formula & case & functional & remark & result \\
\hline
T-phase (P42/nmc) ZrO$_2$ (112) film with 8 layers of metal ions and vacuum on both sides & indexed on a 3.6 × 3.6 × 5.2 Å cell, with 1 × (O replaced by NH) on each face per 37 Å² cell & LDA on r2SCAN+rVV10 geometries & not checked against measurements; it may have no barrier to the lower form; only metastable & surface formation energy (mean of both faces, relative to the crystal and free NH3 and H2O at 0 K) 2.24 J/m2; relative energy (references: monoclinic P21/c bulk, free NH$_3$ and free H$_2$O, 0 K) 701.8 meV per cation; E(products) − E(reactants) per O replaced by NH when the bare slab reacts with NH$_3$ and liberates H$_2$O 1.027 eV \\
isolated slab with 8 metal-atom layers built from bulk ferroelectric Pca21 HfO$_2$ in the (100) orientation & polar axis c, with 2 H2O taken up on each face per 25 Å² cell & one-shot HSE06 on r2SCAN+rVV10 orbitals and geometries & the same calculation in r2SCAN+rVV10 missed its lab check & surface formation energy (mean of both faces, relative to the crystal and free H2O at 0 K) 0.02 J/m2; total-energy change on adsorption per H$_2$O added to the pristine slab (negative if stabilizing) -1.194 eV \\
isolated slab with 6 metal-atom layers built from bulk ferroelectric Pca21 Hf$_{0.5}$Zr$_{0.5}$O$_2$ in the (100) orientation & polar axis c, Hf and Zr in alternate planes, with 2 × (O replaced by 2 F) on each face per 26 Å² cell & r2SCAN+rVV10 & not checked against measurements & surface formation energy (mean of both faces, relative to the crystal and free HF and H2O at 0 K) -1.09 J/m2; relative energy (references: monoclinic P21/c bulk, free HF and free H$_2$O, 0 K) -250.3 meV per cation; parent bulk phase energy with the monoclinic (P21/c) bulk set to zero 38.7 meV per cation; substitution energy per O replaced with 2 F, relative to the clean slab, with HF as reactant and H$_2$O as by-product (negative if exothermic) -2.358 eV; vacuum level offset ΔE$_{vac}$ (positive polar face minus negative polar face) -0.11 eV; Δ(E$_{vac}$ − E$_{VBM}$) relative to the bare film (bulk VBM, mean of the two faces) 1.53 eV \\